Crystal; Symmetry; Method; Largest lasting moment of a d shell in the paramagnet [μB]; Largest instantaneous moment of a d shell [μB]
MnCo2Sn; Fm-3m; PBEsol+DMFT; 3.515; 3.671
Rh-Ni-Al compound Rh2NiAl; #225; PBEsol+DMFT; 0.528; 1.179